| Formula | Symmetry | Case | Theory | Result |
|---|---|---|---|---|
| tetragonal SnLa2S4 | No. 122 | - | r²SCAN, of the electrons alone, at long wavelengths | optical birefringence 0.073; index of refraction 3.026 |
| tetragonal Zn4HgCl6 | No. 115 | wavelength: 633, thickness: 10 | DFT (r2SCAN) | minimum plasma frequency over polarization directions 0.01 eV; second-highest principal plasma energy divided by the highest 1; transparency bandwidth above the lowest plasmon energy 3.08 eV; optical reflectivity at a wavelength of 633 nm 52 %; Q_LSP (−ε′/ε″) at 633 nm 1.68; perceptual lightness L* 75 |
| rhombohedral AgCdN3O6 | No. 146 | - | DFT (r2SCAN) | ΔHf -0.32 eV per atom |
| cubic BiAgBa2 | No. 225 | - | DFT (r2SCAN) | crystallographic density Dx 6.58 g/cm^3; signed distance to the hull of all other phases (positive above) 52 meV atom⁻¹; cohesive energy 3.10 eV per atom |